Calculated properties

With r2SCAN, we obtain for orthorhombic Ho₂ZnS₄ in Pnma an effective longitudinal optical phonon frequency of 36 meV.
Calculations on tetragonal ZnPtTeO₆ in P4₂nm with r2SCAN yield an effective longitudinal optical phonon frequency of 64 meV.
With r2SCAN+rVV10 and r2SCAN, we obtain for WMo3Te4Se4 in P3m1 an effective longitudinal optical phonon frequency of 31 meV.
With r2SCAN, we obtain for Sr2CaUO6 in P21/c an effective longitudinal optical phonon frequency of 56 meV.
Calculations on rhombohedral Ba₆Sc₂W₃O₁₈ in R3̄m with r2SCAN yield an effective longitudinal optical phonon frequency of 65 meV.
Calculations on AgP2 in P21/c with r2SCAN yield an effective longitudinal optical phonon frequency of 17 meV.
Calculations on Sr2Bi2O5 in P21/c with r2SCAN yield an effective longitudinal optical phonon frequency of 47 meV.
With r2SCAN+rVV10 and r2SCAN, we obtain for rhombohedral zinc phosphorus triselenide (Zn₂P₂Se₆) in R3̄ an effective longitudinal optical phonon frequency of 19 meV.